Within r²SCAN, interstitial molecular H$_2$ in amorphous In-Ga-Zn-O with In:Ga:Zn of 3:2:1 (mean of sites neighboring voids, ε$_F$ at the CBM, chemical potential set by H$_2$ gas) (remark: a learned potential made the glass; not checked against measurements) is found to have a defect formation energy (DFE) for q = 0, H$_2$ in molecular form of 0.18 eV.
Pd/Si-terminated Fe2P-type Pd2Si(0001) with a flat, clean surface (cut with its top layer 1.75 Å above the next (Pd/Si) layer, termination variant 1, primitive surface cell) was studied in r2SCAN + Boltzmann transport (remark: this method missed its lab check on pure metals), where its drift-momentum loss fraction 1 − p on electron scattering (specular = 0) equals 0.055, its one surface's contribution to (ρ − ρ$_0$)d in a thick film equals 2.75 μΩ cm nm, its 1 - p, unrelaxed (0 for a specular surface) equals 0.093 and its fully diffuse value of one surface's contribution to (ρ − ρ$_0$)d in a thick film equals 49.87 μΩ cm nm.
Within B2GP-PLYP-D3(BJ)//ωB97X-D3(BJ), gaseous RuO(OH)2⁻ (doublet, anion of: dihydroxooxoruthenium) is found to have a ΔE$_{elec}$ (quartet − doublet) of 0.59 eV.
Within scalar-relativistic r2SCAN, the Ar + As system (two neutral atoms in free space) (lowest state found, V(r)/(Z_1Z_2e²/4πε_0r)) (remark: not checked against measurements) is found to have a Coulomb screening factor for atoms 1.1 Å apart of 0.00939, a Coulomb screening factor for atoms 1.2 Å apart of 0.00683, a Coulomb screening factor for atoms 1.3 Å apart of 0.00494, a Coulomb screening factor for atoms 1.4 Å apart of 0.00357, a Coulomb screening factor for atoms 1.5 Å apart of 0.00259 and a Coulomb screening factor for atoms 1.6 Å apart of 0.00190.
an isolated pair of neutral Br and Xe atoms (lowest electronic state found, head-on collision, by centre-of-mass energy) was studied in scalar-relativistic MP2 (remark: not checked against measurements), where its classical turning point at 1 eV equals 2.481 Å, its classical turning point at 3 eV equals 2.215 Å, its classical turning point at 10 eV equals 1.889 Å, its classical turning point at 30 eV equals 1.569 Å, its classical turning point at 100 eV equals 1.235 Å and its classical turning point at 300 eV equals 0.946 Å.
Within GGA-PBEsol, Heusler ScCu$_2$In (geometry optimized at the r²SCAN level) is found to have a G/A (ballistic) across (001) of 0.542 ×10¹⁵ S/m², a G/A (ballistic) across (110) of 0.552 ×10¹⁵ S/m² and a G/A (ballistic) across (111) of 0.590 ×10¹⁵ S/m².
Within scalar-relativistic Hartree-Fock, an isolated pair of neutral Kr and Pd atoms (lowest electronic state found, relative to the separate atoms) (remark: not checked against measurements) is found to have an interaction energy ΔE$_{int}$ at 2.2 Å of 1.238 eV and an interaction energy ΔE$_{int}$ at 2.4 Å of 0.616 eV.
Within RPBE, Sn_5 on tetragonal W$_2$N (β-Mo$_2$N type), clean (001) surface (adsorption only, no surface reaction) (remark: the same calculation in r2SCAN+rVV10 missed its lab check; the surface is metastable, as it has a lower form; the flat form isn't level) is found to have an energy of the heaped or upright form less the flat-lying form of 0.96 eV.
An O atom (bonded to 4 In; 3.83 Å from the defect) at interstitial H (charge -1; as a hydroxyl; nearest metals Ga at 2.4 Å, In at 2.8 Å, In at 3.0 Å, In at 3.1 Å and In at 3.1 Å) in amorphous multicomponent oxide with In, Ga and Zn cations in a mole ratio of 10:1:1 was studied in r²SCAN (remark: not checked against measurements; a learned potential made the glass; metals trap two of the electrons, and in HSE06 such forms are almost never as stable as charge +1; includes a lasting rearrangement of the glass; without the cell's charged background, about 0.2 eV higher per unit of positive charge; with the core hole its sign may differ), where its initial-state O 1s binding energy relative to the average for oxygen in the defect-free film equals -0.14 eV and its initial-state O 1s core-level shift (CLS) from the same atom's binding energy in the pristine structure equals -0.06 eV.
the gas-phase reaction Al(OEt)3 + NH3 → Al(NH2)(OEt)2 + EtOH was studied in transition-state theory on ωB97M-V//PBE0-D3(BJ) (remark: not checked against measurements; the saddle lies below the separated products; the reactants first form a complex; the barrier from the reactants' complex may be much higher), where its decadic logarithm of the rate per molecule (s⁻¹) at T = 200 °C with 100 Pa of the co-reactant equals 4.0, its decadic logarithm of the rate per molecule (s⁻¹) at T = 300 °C with 100 Pa of the co-reactant equals 4.8 and its decadic logarithm of the rate per molecule (s⁻¹) at T = 400 °C with 100 Pa of the co-reactant equals 4.5.
Within ωB97M-V//ωB97X-V, gaseous Ni(tmeda)(HCOO)Cl (tmeda: tetramethylethylenediamine) is found to have a spin multiplicity M of the ground electronic state of 3.
SiH$_2$N(C(CH$_3$)(NCH$_3$))(CH$_3$)* → SiHN(C(CH$_3$)(NCH$_3$))(CH$_3$)* + H* on the Ru/Si-terminated (110) surface of CsCl-type RuSi was studied in r2SCAN+rVV10//rev-vdW-DF2 (remark: the same calculation in rev-vdW-DF2 missed its lab check), where its activation energy (E$_a$) relative to the adsorbed reactant state equals 0.53 eV.